First-principles data

With r²SCAN+rVV10, we obtain for C₁₃H₁₁FeNO (No. 2) a heat of formation of -0.02 eV/atom.

Calculations on phosphorus (P) (No. 74) with r²SCAN yield an ωp of 4.09 eV, a √⟨v_F²⟩ of 11.8 ×10⁵ m/s, a ρλ of 37.5 ×10⁻¹⁶ Ω m², a plasma frequency along the direction where it is lowest of 2.15 eV, a highest plasma frequency ωp in any direction of 5.93 eV and a resistivity–mean free path product along the best axis of 19.4 ×10⁻¹⁶ Ω m².

With r²SCAN+rVV10, we obtain for Tl₂PrPmSe₄ (No. 10) a heat of formation of -1.58 eV/atom.

Calculations on C5H7CdCl2N3O3 (P-1) with r²SCAN+rVV10 yield an average electron effective mass of 8.90 m0.

Calculations on In₂GaBi (No. 11) with r²SCAN+rVV10 yield an electronic density of states N(EF) with SO coupling of 0.40 per eV per atom.

With r²SCAN+rVV10, we obtain for SrCaZn₂Bi₄ (No. 107) a volume of 28.2 Å³/atom.

With r²SCAN, we obtain for AgAu₄Ge (No. 38) an average Bader volume per Ag atom of 15.6 Å3, an average Bader volume per Au atom of 18.7 Å3 and an average Bader volume per Ge atom of 15.5 Å3.

Calculations on La₄SbTe₇ (No. 115) with r²SCAN+rVV10 yield a N(EF) of 0.16 per eV per atom.

With r²SCAN, we obtain for WCo2RuP4 (P-6m2) a Vzz(Ru) of -3.54 ×10²¹ V/m², a ruthenium electric field gradient (EFG) asymmetry parameter of 0.00, a magnitude of the Ru quadrupole coupling constant of 39.3 MHz and a highest ν_NQR(Ru) of 11.8 MHz.

Calculations on Lu₃Be₂Si₄ (No. 12) with r²SCAN yield an average Bader volume per Lu atom of 14.7 Å3, an average Bader volume per Be atom of 4.1 Å3 and an average Bader volume per Si atom of 24.1 Å3.

With r²SCAN, we obtain for ScCuGa (No. 187) a heat of formation of -0.54 eV/atom.

Calculations on Ba₂AuAt (No. 166) with r²SCAN+rVV10 yield a first-neighbor distance r(Ba–Au) of 3.25 angstrom and a first-neighbor distance r(Ba–At) of 3.77 angstrom.